According to DFT (PBEsol), InAlGa3Sb5 (Pm) has a minimum distance from Sb to its nearest neighbors of 2.644 Å and a first-shell Sb bond distance (max.) of 2.809 Å.